We ran PBEsol on tetragonal Ba₅Mn₅O₁₃ [P4/m] (in the Sr₅Mn₅O₁₃ lattice) and found that its density of electronic states g(E) within roughly 0.4 eV on either side of the Fermi level is 0.152 states/eV per atom, its spin polarization ratio near the Fermi energy is 55.72 % and its maximum local spin moment is 3.059 μ_B.
We ran mTASK on GaB4As3PSb [P1] (at 6 GPa) (remark: doubtful) and found that its CBM effective mass is 0.28 m_e.
We ran PBEsol on Ba3LaTa4Ir4 [I4mm] and found that its E_form is -0.26 eV per atom.
When orthorhombic PdPtNiSi₃ [Pmm2] is calculated with PBEsol, the frequency of the lowest Γ-point optical mode (negative values denote imaginary frequencies) is 43.16 cm^-1.
We ran PBEsol on rhombohedral ordered MgSe₀.₁₂₅Te₀.₈₇₅ [R3m] and found that its theoretical minimum direct band gap is 1.984 eV.
When ZrTiS4 [P2/m] (+3% biaxial strain in the (100) plane, other dimensions held) is calculated with LDA, the theoretical bandgap energy is 0.00 eV.
When orthorhombic SbNiO₃ [Pnma] is calculated with PET-OMat-S (machine-learned potential) (remark: not the ground state; without LO-TO splitting), the highest optical phonon frequency at Γ is 551 cm^-1.
When tetragonal NbW₄Mo₅ [P4/mmm] is calculated with HSE06, the V/N is 15.8 A^3/atom.
We ran r2SCAN on CrZr2NbN4 [I-4m2] (spins alternating (101) planes) (remark: doubtful: it includes the strain energy of another functional's geometry) and found that its E − E(FM start) is 76.01 meV per Cr atom.
When CsCl-type plutonium selenide is calculated with r2SCAN (remark: doubtful; without LO-TO splitting), the highest optical phonon frequency at Γ is 115 cm^-1.
When monoclinic ordered GeSe₀.₂₅Te₀.₇₅ [Cm] (ε_biax = -3.6% in the (001) plane) is calculated with HSE06, the V/N is 26.3 A^3/atom.
We ran r²SCAN+SOC on Sc2Ta2BC2 [P1] and found that its density of electronic states g(E) within roughly 0.4 eV on either side of the Fermi level is 0.361 states/eV per atom.